Computed values

With SevenNet-0 (machine-learned potential), we obtain for Au2CuSn [R3m] (-1% biaxial strain in the (10-10) plane) a minimum optical phonon frequency ω_min at the Γ point (imaginary modes negative) of 56.57 cm-1.

With MACE-MPA-0 (machine-learned potential), we obtain for rhombohedral Pb₄CdSTe₄ [R3̄m, #166] (+3% [11̄00] uniaxial strain) a minimum optical phonon frequency ω_min at the Γ point (imaginary modes negative) of -28.63 cm-1.